Calculated properties

crystal, system, theory, remark, "ΔG_ads (harmonic approximation, 200 °C, 10 Pa) [eV]", "ΔG_ads (harmonic approximation, 300 °C, 10 Pa) [eV]", "ΔG_ads (harmonic approximation, 400 °C, 10 Pa) [eV]"
atomic Br adsorbate on the Al₃Ta(110) surface with Al termination, -, RPBE//rev-vdW-DF2, the same calculation in rev-vdW-DF2 missed its lab check on binding energies, -2.07, -1.88, -1.68
Al₃Sc(111) slab with Al/Sc termination carrying adsorbed Al(acac)Cl₂, acac: acetylacetonate, optB88-vdW//rev-vdW-DF2, the same calculation in rev-vdW-DF2 missed its lab check on binding energies, -0.57, -0.27, 0.04
SiF₂I₂* on Si-terminated C54-TiSi₂(111), -, optB88-vdW//rev-vdW-DF2, the same calculation in rev-vdW-DF2 missed its lab check on binding energies, 0.74, 1.00, 1.26
"surface-bound SiHBr₃ on (210)-oriented TiSi (silicon termination, axial lengths b < c < a)", -, RPBE//rev-vdW-DF2, "the same calculation in rev-vdW-DF2 missed its lab check on binding energies; some starts fell apart, so it may be short-lived", 0.82, 1.08, 1.34
MoOBr₃(ads) on hex. MoSi₂(101̄1) (Si-term.), -, optB88-vdW//rev-vdW-DF2, "the same calculation in rev-vdW-DF2 missed its lab check on binding energies; the surface itself rearranges; some starts fell apart, so it may be short-lived", -1.86, -1.54, -1.23
SiCl₃F* on Si-terminated t-WSi₂(112), -, rev-vdW-DF2, this method missed its lab check on binding energies, 0.81, 1.05, 1.28
adsorbed Al(CH₃)₂Cl on Rh(111), -, rev-vdW-DF2, "this method missed its lab check on binding energies; some starts fell apart, so it may be short-lived", -0.60, -0.32, -0.04
cyclo[CH₂CH₂CH₂CHCH]* on Ir(211), -, rev-vdW-DF2, this method missed its lab check on binding energies, -0.88, -0.60, -0.33
RhF₄ adsorbed on the Al/Rh termination of RhAl(110), -, RPBE//rev-vdW-DF2, the same calculation in rev-vdW-DF2 missed its lab check on binding energies, -3.75, -3.46, -3.17
adsorbed MoO₂Cl on Mo(321), -, optB88-vdW//rev-vdW-DF2, the same calculation in rev-vdW-DF2 missed its lab check on binding energies, -5.11, -4.80, -4.51
c-CH(CH₂CH₃)CH₂CH₂CH₂CH₂ on CoSi₂(110) with mixed Co/Si termination, -, optB88-vdW//rev-vdW-DF2, the same calculation in rev-vdW-DF2 missed its lab check on binding energies, 0.47, 0.73, 0.99
SiH2Cl2 adsorbed on Si-terminated Mo3Si(110), -, optB88-vdW//rev-vdW-DF2, "the same calculation in rev-vdW-DF2 missed its lab check on binding energies; some starts fell apart, so it may be short-lived", -0.17, 0.09, 0.35
CH3NCH2 adsorbed on Si-terminated ZrSi2(021) (axes c < a < b), -, optB88-vdW//rev-vdW-DF2, the same calculation in rev-vdW-DF2 missed its lab check on binding energies, -0.37, -0.09, 0.19
SiH2I2 adsorbed on Si-terminated IrSi(011) (axes b < a < c), -, optB88-vdW//rev-vdW-DF2, "the same calculation in rev-vdW-DF2 missed its lab check on binding energies; some starts fell apart, so it may be short-lived", 0.47, 0.72, 0.97
acetylacetonate species AlH₂(acac) adsorbed on the (111) face of nickel, acac: acetylacetonate, r2SCAN+rVV10//rev-vdW-DF2, "the same calculation in rev-vdW-DF2 missed its lab check on binding energies; a bond is so stretched that an adsorbate may be little more than its pieces; a pose with a barely broken bond is lower; some starts fell apart, so it may be short-lived", -1.09, -0.79, -0.49
Hacac adsorbed on Co/Si-terminated CoSi(100), Hacac: acetylacetone (enol), optB88-vdW//rev-vdW-DF2, the same calculation in rev-vdW-DF2 missed its lab check on binding energies, -0.17, 0.14, 0.44
CH₃CH(CH₃)CH(CH₃)CH₃ adsorbed on Ru/Si-terminated CsCl-type RuSi(110), -, r2SCAN+rVV10//rev-vdW-DF2, the same calculation in rev-vdW-DF2 missed its lab check on binding energies, 0.49, 0.74, 0.98
adsorbed BHI₂ on Cu(111), -, r2SCAN+rVV10//rev-vdW-DF2, "the same calculation in rev-vdW-DF2 missed its lab check on binding energies; some starts fell apart, so it may be short-lived", 0.38, 0.63, 0.88
adsorbed SiF₄ on W(110), -, r2SCAN+rVV10//rev-vdW-DF2, the same calculation in rev-vdW-DF2 missed its lab check on binding energies, 0.75, 0.95, 1.16
adsorbed CH₃OH species on the N-terminated (101̄1) facet of ε-phase TaN, -, r2SCAN+rVV10//rev-vdW-DF2, the same calculation in rev-vdW-DF2 missed its lab check on binding energies, -0.45, -0.21, 0.03
AlH2Cp adsorbed on Al-terminated γ-TiAl(110), -, optB88-vdW//rev-vdW-DF2, "the same calculation in rev-vdW-DF2 missed its lab check on binding energies; a bond is so stretched that an adsorbate may be little more than its pieces; some starts fell apart, so it may be short-lived", -0.82, -0.55, -0.28
SiH2Cl2 adsorbed on Si/Ti-terminated Ti5Si3(0001), -, rev-vdW-DF2, "this method missed its lab check on binding energies; the program warned about an electronic state; some starts fell apart, so it may be short-lived", -1.39, -1.13, -0.86
Al(C₂H₅)₂(acac) adsorbed on Al/Ir-terminated IrAl(110), acac: acetylacetonate, optB88-vdW//rev-vdW-DF2, the same calculation in rev-vdW-DF2 missed its lab check on binding energies; a bond is so stretched that an adsorbate may be little more than its pieces, -0.06, 0.32, 0.70
CO adsorbed on Si-terminated NbSi2(10-12), -, optB88-vdW//rev-vdW-DF2, the same calculation in rev-vdW-DF2 missed its lab check on binding energies, -0.23, 0.00, 0.22
adsorbed (CH₃)₃CNH₂ on Ru(0001), -, rev-vdW-DF2, this method missed its lab check on binding energies, -0.14, 0.12, 0.37
"surface-bound SiF₂ on PtSi (011) in the b < a < c axis setting, Si-terminated", -, r2SCAN+rVV10//rev-vdW-DF2, the same calculation in rev-vdW-DF2 missed its lab check on binding energies, -0.98, -0.73, -0.47
C₂H₄ adsorbate on a Sc/Si-terminated ScSi(010) slab (bulk axes c < a < b), -, r2SCAN+rVV10//rev-vdW-DF2, the same calculation in rev-vdW-DF2 missed its lab check on binding energies, 0.10, 0.34, 0.58
SiCl₃CH₂CHCH₂ adsorbed on the Ni/Si termination of NiSi(111), -, rev-vdW-DF2, this method missed its lab check on binding energies, -0.28, 0.03, 0.34